With transition-state theory on rev-vdW-DF2//r²SCAN+rVV10, we obtain for the reaction O-SiMe2Cl* + H2O → O-SiMe2(OH)* + HCl (co-reactant's ligand exchange; following O-H* + SiMe2Cl2 → O-SiMe2Cl* + HCl; the grafted Si is bonded to one O of the surface) on non-crystalline SiO$_{2}$ bearing 4.1 surface OH groups per nm² (cell area 1.45 nm²) (remark: r2SCAN+rVV10 missed its lab check on barriers; one patch of a glass that a learned potential made) a log10 of the reaction rate per free site (s⁻¹) from the gas phase at 1 Torr and 100 °C of -6.5, a log10 of the reaction rate per free site (s⁻¹) from the gas phase at 1 Torr and 200 °C of -5.0, a log10 of the reaction rate per free site (s⁻¹) from the gas phase at 1 Torr and 300 °C of -4.0, a log10 of the reaction rate per free site (s⁻¹) from the gas phase at 1 Torr and 400 °C of -3.3, a lg(k/s⁻¹) for passage over the barrier from the adsorbed state at 100 °C of -3.0 and a lg(k/s⁻¹) for passage over the barrier from the adsorbed state at 200 °C of -0.3.
Calculations on the etch step H(g) → H (on the site's neighbour Ge), with the surface's Ge-Ge parted (the first reaction of H• near the Ge-Ge back bond of (*Ge)2(*GeBr)GeBr) on Ge(100)-(2×1), with one Br on each dimer atom (1.28 nm² cell) with transition-state theory on HSE06-D3(BJ)//r²SCAN+rVV10 with a ωB97M-V cluster correction (remark: r2SCAN+rVV10 missed its lab check on barriers; a lower path may exist; another bond may react more easily; semilocal DFT tends to lower or remove radicals' barriers; the saddle may be that of another motion) yield a log10 of the reaction rate per free site in s⁻¹ from the gas phase at 1 Torr and 25 °C of 4.2, a log10 of the reaction rate per free site in s⁻¹ from the gas phase at 1 Torr and 250 °C of 4.7 and a log10 of the reaction rate per free site in s⁻¹ from the gas phase at 1 Torr and 600 °C of 5.0.